{"formula": "In0.5Ga0.5P0.9375Sb0.0625/GaAs heterojunction grown on GaAs(001)", "xc": "HSE06 + SOC", "electron barrier from the first layer into the second [eV]": -0.112, "hole barrier from the first layer into the second [eV]": -0.206, "calculated first layer's gap [eV]": 1.62, "calculated second layer's gap [eV]": 1.30}
{"formula": "P6/mmm YSi2(11-20) on P63mc InN(10-10)", "xc": "r2SCAN+rVV10", "remark": "this method failed a lab check: work of separation", "work of separation [J/m²]": 1.70}
{"formula": "TaSi2/AlAs(001) Schottky contact", "xc": "r2SCAN with HSE06 band edges", "remark": "this method failed a lab check: a barrier's change between two contacts on one III–V crystal; this method failed a lab check: a barrier's change between two nitrides or other such compounds on Si or Ge", "electron barrier [eV]": 0.839, "hole barrier [eV]": 1.15}
{"formula": "WC(10-10) with a Mo2B(211) overlayer", "xc": "r2SCAN+rVV10", "work of separation [J/m²]": 5.31, "shortest distance across [Å]": 1.61, "contact potential [eV]": -0.648}
{"formula": "R-3 CaSnO3(01-12) on I4/mmm Cs2HgO2(101)", "xc": "r2SCAN+rVV10", "work of separation [J/m²]": 0.598, "shortest distance across [Å]": 2.27, "interface dipole [eV]": 2.39}
{"formula": "rhombohedral GeTe(11-20) with a WC(10-10) overlayer", "xc": "r2SCAN+rVV10", "remark": "this method failed a lab check: work of separation", "work of separation [J/m²]": 1.35}
{"formula": "TiS2(0001) with an Au(111) overlayer", "xc": "r2SCAN+rVV10", "shortest distance across [Å]": 2.59, "interface dipole [eV]": -0.772}
{"formula": "MgO(100)/Al5C3N(0001) interface", "xc": "r2SCAN+rVV10 with HSE06 band edges", "valence offset (film less substrate) [eV]": -2.54, "conduction offset (film less substrate) [eV]": 1.85}
{"formula": "MgO(100) with a CuCl(110) overlayer", "xc": "r2SCAN+rVV10", "work of separation [J/m²]": 0.246, "shortest distance across [Å]": 2.91, "interface dipole [eV]": 0.0104}
{"formula": "Cmcm DyCl3(001) on R-3m Ba3Nb2O8(01-12), fit 2", "xc": "r2SCAN+rVV10", "work of separation [J/m²]": 0.986, "shortest distance across [Å]": 2.08, "interface dipole [eV]": 1.56}
{"formula": "Bi2O2Se(112) with a CuAl2(211) overlayer", "xc": "r2SCAN+rVV10", "shortest distance across [Å]": 1.77, "interface dipole [eV]": 0.493}
{"formula": "monolayer AlOCl stacked on monolayer WSi2N4", "xc": "r2SCAN+rVV10 with HSE06 band edges", "remark": "this method failed a lab check: barrier for holes", "hole barrier from the lower sheet into the upper [eV]": 3.26}
{"formula": "Rh(111) on top of corundum-structured Ga2O3(0001)", "xc": "r2SCAN+rVV10", "spacing [Å]": 2.01}
{"formula": "V2O5(001)/InSb(110) interface", "xc": "r2SCAN+rVV10 with HSE06 band edges", "valence offset (film less substrate) [eV]": -2.58, "conduction offset (film less substrate) [eV]": 0.167}
{"formula": "C2/m TaAs2(20-1) on Fddd SrN6(113)", "xc": "r2SCAN+rVV10 with HSE06 band edges", "remark": "this method failed a lab check: a barrier's change between two metals on one substrate", "electron barrier [eV]": 2.67, "hole barrier [eV]": 2.25}
{"formula": "Tl(0001) on top of Ti-terminated Ti3SiC2(0001)", "xc": "r2SCAN+rVV10", "work of separation [J/m²]": 2.38, "work of adhesion (at most twice the metal's surface energy) [J/m²]": 0.938, "contact angle [degrees]": 0, "spacing [Å]": 2.48}
{"formula": "Ba2ZnBi2(010) with a Lu2Ti2O7(100) overlayer", "xc": "r2SCAN+rVV10", "work of separation [J/m²]": 1.01, "shortest distance across [Å]": 2.47, "interface dipole [eV]": 0.625}
{"formula": "FePt(101) with a TiSi2(001) [Fddd] overlayer", "xc": "r2SCAN+rVV10", "work of separation [J/m²]": 3.97, "shortest distance across [Å]": 2.46, "contact potential [eV]": -1.01}
{"formula": "ZnO(11-20)/rhombohedral Ga2O3(01-12) interface", "xc": "r2SCAN+rVV10 with HSE06 band edges", "valence offset (film less substrate) [eV]": 0.545, "conduction offset (film less substrate) [eV]": -1.57}
{"formula": "R-3m B13C2(0001) on Fm-3m Al(111)", "xc": "r2SCAN+rVV10", "work of separation [J/m²]": 2.93, "shortest distance across [Å]": 2.16, "contact potential [eV]": 1.18}
{"formula": "β-Al1.5Ga0.5O3/β-Al1.5In0.5O3 on β-Al0.75Ga1.25O3(001)", "xc": "a dielectric-dependent hybrid + SOC", "electron barrier from the first layer into the second [eV]": -0.554, "calculated first layer's gap [eV]": 6.83, "calculated second layer's gap [eV]": 6.15}
{"formula": "InTe(110)/Y2O3(110)", "xc": "r2SCAN+rVV10 with HSE06 band edges", "remark": "this method failed a lab check: a barrier's change between two metals on one substrate", "electron barrier [eV]": 1.87, "hole barrier [eV]": 3.81}
{"formula": "Mg2V2O7(010) with a Ba2HfS4(001) overlayer", "xc": "r2SCAN+rVV10", "work of separation [J/m²]": 0.747, "shortest distance across [Å]": 2.49, "interface dipole [eV]": -0.826}
{"formula": "Zn2GeS4", "sg": "I-4", "xc": "DFT-r2SCAN", "shear modulus [GPa]": 31, "Young's modulus [GPa]": 77}